Calculated properties

| crystal | space group | system | measured | theory | remark | result |
|---|---|---|---|---|---|---|
| TaC | I4/mmm | (114) surface | TaC (phase not stated): mean surface energy = 1.29 J/m² (1373 K) | r²SCAN | perhaps lowered by a distortion | surface energy γ 1.14 J/m² |
| tetragonal Ca3Hf5O3N5 | P4/mmm, #123 | - | - | r²SCAN | - | net magnetization 0.00 μB/atom |
| orthorhombic Ge2SiSe4Br4 | P2221, #17 | S_Br | - | the study of a defect (r²SCAN+rVV10, along one configuration coordinate) | - | full width at half maximum of the defect emission at room temperature 0.39 eV; HR factor of the defect 9.9 |
| monoclinic Sr2ZrMoO6 (100) | P21/c, #14 | on: cation | - | r²SCAN | with the H2O split | H2O adsorption energy (ΔE_ads) at a cationic metal or metalloid center -2.05 eV; adsorption energy difference (CO minus H2O) at a metal or metalloid cation site 0.66 eV |